- Ti6BaO13 (space group P-1, #2), Sb_Ti: the study of a defect in HSE06 (with r2SCAN's lattice and size correction) donor level below the CBM (HSE06) 0.70 eV, defect acceptor ionization energy E_A − E_V calculated with HSE06 4.02 eV, deepest defect transition level measured from the nearer of the VBM and CBM (HSE06) 0.70 eV
- Ru4MnSr10O20 (space group I4/m, #87): r²SCAN elastic shear modulus 68 GPa, modulus of elasticity in tension 175 GPa